First-principles data

| compound | system | functional | smallest bond length between H of the adsorbate and Rh of the surface [Å] | hydrogen–hydrogen bond length in the adsorbate [Å] |
|---|---|---|---|---|
| H2 on the (111) surface of rhodium precovered with 9.9 CO species per nm² | surface cell area 1.01 nm² | rev-vdW-DF2 | 1.77 | 0.85 |